compound; space group; case; functional; remark; result
Li2Mn3AsO8; C2/m; -; r2SCAN meta-GGA; -; total magnetic moment per atom 0.29 μB per atom
VSnS2Se2; P3m1, trigonal; (0001) plane strained biaxially by -1%; DFT-LDA; -; "N(E) within ~0.2 eV of EF 0.353 states/eV per atom; spin polarization around the Fermi energy 70.80 %; largest on-site spin moment 1.358 μ_B"
Hf3Zr3Ti2O16; C2; -; DFT (PBEsol); -; calculated bandgap energy 3.31 eV
aurostibite (AuSb2); -; -; DFT (PBEsol); doubtful; N(E) within ~0.4 eV of EF 0.460 states/eV per atom
ZnGeN2; R3m, rhombohedral; -; PET-MAD-S 1.6 (machine-learned potential); -; min. optical phonon freq. at Γ (imag. as negative) 132.5 1/cm
ZrGe2SiO8; C2, monoclinic; (001) plane strained biaxially by +1.5%; SevenNet-l3i5 (machine-learned potential); -; cell volume per atom 19.3 Å3/atom
Pb2ZrRuO6; Fm-3m, cubic; -; r2SCAN meta-GGA; -; "N(E) within ~0.2 eV of EF 0.283 states/eV per atom; spin polarization around the Fermi energy -100 %"
half-Heusler LuNiBi; F-43m; -; MACE-MPA-0 (machine-learned potential); -; "isotropic shear modulus μ (Hill approximation) 49.24 GPa; Young's modulus (Voigt–Reuss–Hill average) 126.0 GPa; single-crystal elastic constant C11 168.3 GPa; single-crystal elastic constant C12 58.48 GPa; single-crystal elastic constant C44 45.77 GPa; Poisson's ratio (Hill) 0.279"